Computed values

compound; system; functional; remark; result
otherwise H-passivated Si(001)-2×1 surface; reaction GeH4(g) → GeH3* + H* (dissociative adsorption) at neighbouring atoms of two dimers in one row (bare Si and bare Si), in-plane supercell area 2.36 nm²; transition-state theory on r2SCAN+rVV10; "this method missed its lab check on barriers; the saddle may be that of another motion"; "log₁₀ of the rate of crossing the barrier from the gas, per free site, in s⁻¹, at p = 1 Torr and T = 400 °C 3.5; log₁₀ of the rate of crossing the barrier from the gas, per free site, in s⁻¹, at p = 1 Torr and T = 600 °C 3.5; log₁₀ of the rate of crossing the barrier from the gas, per free site, in s⁻¹, at p = 1 Torr and T = 800 °C 3.5; log₁₀ of the rate of crossing the barrier from the gas, per free site, in s⁻¹, at p = 1 Torr and T = 1000 °C 3.5"
α-cristobalite SiO2(101) with 4.9 single silanols per nm²; "reaction O-SiMe2(NMe2)* + NH2 → O-SiMe(NMe2)(CH2)* + NH3 (hydrogen abstraction by a radical; following O-H* + SiMe2(NMe2)2 → O-SiMe2(NMe2)* + HNMe2; the grafted Si is bonded to one O of the surface), 1.63 nm² cell"; transition-state theory on RPBE//r2SCAN+rVV10; "not checked against measurements; depends on whether the radical takes a hydrogen bond"; "log₁₀ of the rate of crossing the barrier from the gas, per free site, in s⁻¹, at p = 1 Torr and T = 100 °C 0.0; log₁₀ of the rate of crossing the barrier from the gas, per free site, in s⁻¹, at p = 1 Torr and T = 200 °C 0.7; log₁₀ of the rate of crossing the barrier from the gas, per free site, in s⁻¹, at p = 1 Torr and T = 300 °C 1.2; log₁₀ of the rate of crossing the barrier from the gas, per free site, in s⁻¹, at p = 1 Torr and T = 400 °C 1.6"
otherwise H-passivated Si(001)-2×1 surface; "reaction SnH4(g) → SnH3* + H* (dissociative adsorption; SnH3 goes to the Ge atom and H to the Si atom) at the two atoms of one dimer (bare Si and bare Ge), in-plane supercell area 2.36 nm²"; transition-state theory on ωB97M-V//r2SCAN+rVV10; r2SCAN+rVV10 missed its lab check on barriers; "log₁₀ of the rate of crossing the barrier from the gas, per free site, in s⁻¹, at p = 1 Torr and T = 1000 °C 4.4; log10 of the rate constant in s⁻¹ from the adsorbed state at 400 °C 11.3; log10 of the rate constant in s⁻¹ from the adsorbed state at 600 °C 11.5; log10 of the rate constant in s⁻¹ from the adsorbed state at 800 °C 11.7; log10 of the rate constant in s⁻¹ from the adsorbed state at 1000 °C 11.8"
Ge(110) surface with its remaining dangling bonds terminated by H; reaction Ge2H6(g) → Ge2H5* + H* (dissociative adsorption) at two bonded surface atoms (bare Ge and bare Ge), in-plane supercell area 1.36 nm²; transition-state theory on r2SCAN+rVV10; this method missed its lab check on barriers; "log₁₀ of the rate of crossing the barrier from the gas, per free site, in s⁻¹, at p = 1 Torr and T = 300 °C -1.2; log₁₀ of the rate of crossing the barrier from the gas, per free site, in s⁻¹, at p = 1 Torr and T = 400 °C -0.8; log₁₀ of the rate of crossing the barrier from the gas, per free site, in s⁻¹, at p = 1 Torr and T = 500 °C -0.5; log10 of the rate constant in s⁻¹ from the adsorbed state at 300 °C 6.2; log10 of the rate constant in s⁻¹ from the adsorbed state at 400 °C 7.1; log10 of the rate constant in s⁻¹ from the adsorbed state at 500 °C 7.8"
unpassivated, adsorbate-free Si(001) surface, 2×1; "reaction Si2H6(g) → Si2H5* + H* (dissociative adsorption; Si2H5 goes to the Si atom and H to the As atom) at the two atoms of one dimer (bare Si and bare As), in-plane supercell area 2.36 nm²"; transition-state theory on r2SCAN+rVV10; "this method missed its lab check on barriers; a lower path may exist"; "log₁₀ of the rate of crossing the barrier from the gas, per free site, in s⁻¹, at p = 1 Torr and T = 400 °C -1.5; log₁₀ of the rate of crossing the barrier from the gas, per free site, in s⁻¹, at p = 1 Torr and T = 600 °C -0.7; log₁₀ of the rate of crossing the barrier from the gas, per free site, in s⁻¹, at p = 1 Torr and T = 800 °C -0.1; log₁₀ of the rate of crossing the barrier from the gas, per free site, in s⁻¹, at p = 1 Torr and T = 1000 °C 0.4; log10 of the rate constant in s⁻¹ from the adsorbed state at 400 °C 4.6; log10 of the rate constant in s⁻¹ from the adsorbed state at 600 °C 6.4"